Within r²SCAN, quasi-harmonic to first order, cubic Zn4B6O13 in I-43m is found to have a direction-averaged linear expansion coefficient αL(300 K) computed with the r2SCAN functional of 3.3 10⁻⁶/K, an average linear thermal expansion coefficient from 300 to 1000 K calculated with r2SCAN of 5.3 10⁻⁶/K, an average Grüneisen parameter at 300 K (r2SCAN) of 0.76 and a r2SCAN thermal pressure coefficient at 300 K of 1.93 MPa/K. Experimentally, ScBO3 (R-3c) has a linear thermal expansion coefficient of 1.24 10⁻⁶/K (calcite type, in the basal plane, 298 K). calcite-type ScBO3 was studied in r²SCAN, quasi-harmonic to first order, where its direction-averaged linear expansion coefficient αL(300 K) computed with the r2SCAN functional equals 5.0 10⁻⁶/K, its average linear thermal expansion coefficient from 300 to 1000 K calculated with r2SCAN equals 6.4 10⁻⁶/K, its average Grüneisen parameter at 300 K (r2SCAN) equals 0.96, its r2SCAN thermal pressure coefficient at 300 K equals 2.48 MPa/K, its r2SCAN a-axis CTE at 300 K equals 2.0 10⁻⁶/K and its αb (300 K, r2SCAN) equals 2.0 10⁻⁶/K. orthorhombic ZrSn2O6 in Pbcn was studied in r²SCAN, quasi-harmonic to first order, where its direction-averaged linear expansion coefficient αL(300 K) computed with the r2SCAN functional equals 3.3 10⁻⁶/K, its average linear thermal expansion coefficient from 300 to 1000 K calculated with r2SCAN equals 4.6 10⁻⁶/K, its average Grüneisen parameter at 300 K (r2SCAN) equals 0.71 and its r2SCAN thermal pressure coefficient at 300 K equals 1.83 MPa/K. cubic Mg3HfNi8Ga4 in Pm-3m was studied in r²SCAN, quasi-harmonic to first order, where its direction-averaged linear expansion coefficient αL(300 K) computed with the r2SCAN functional equals 14.8 10⁻⁶/K, its average linear thermal expansion coefficient from 300 to 1000 K calculated with r2SCAN equals 15.6 10⁻⁶/K, its average Grüneisen parameter at 300 K (r2SCAN) equals 2.05 and its r2SCAN thermal pressure coefficient at 300 K equals 6.23 MPa/K. orthorhombic CrZrV2O6 in Ibca was studied in r²SCAN, quasi-harmonic to first order, where its direction-averaged linear expansion coefficient αL(300 K) computed with the r2SCAN functional equals 6.2 10⁻⁶/K, its average linear thermal expansion coefficient from 300 to 1000 K calculated with r2SCAN equals 7.7 10⁻⁶/K, its average Grüneisen parameter at 300 K (r2SCAN) equals 1.16 and its r2SCAN thermal pressure coefficient at 300 K equals 3.43 MPa/K. Within r²SCAN, quasi-harmonic to first order, NiAs-type MnSe in P63/mmc is found to have a direction-averaged linear expansion coefficient αL(300 K) computed with the r2SCAN functional of 16.4 10⁻⁶/K, an average linear thermal expansion coefficient from 300 to 1000 K calculated with r2SCAN of 16.8 10⁻⁶/K, an average Grüneisen parameter at 300 K (r2SCAN) of 1.68 and a r2SCAN thermal pressure coefficient at 300 K of 3.39 MPa/K. CaB2C16 in Cmmm was studied in r²SCAN, quasi-harmonic to first order, where its direction-averaged linear expansion coefficient αL(300 K) computed with the r2SCAN functional equals 4.3 10⁻⁶/K, its average linear thermal expansion coefficient from 300 to 1000 K calculated with r2SCAN equals 5.8 10⁻⁶/K, its average Grüneisen parameter at 300 K (r2SCAN) equals 0.46 and its r2SCAN thermal pressure coefficient at 300 K equals 0.62 MPa/K. Dy3Cu3Sb4 in I-43d was studied in r²SCAN, quasi-harmonic to first order, where its direction-averaged linear expansion coefficient αL(300 K) computed with the r2SCAN functional equals 13.9 10⁻⁶/K, its average linear thermal expansion coefficient from 300 to 1000 K calculated with r2SCAN equals 14.2 10⁻⁶/K, its average Grüneisen parameter at 300 K (r2SCAN) equals 1.88 and its r2SCAN thermal pressure coefficient at 300 K equals 3.46 MPa/K.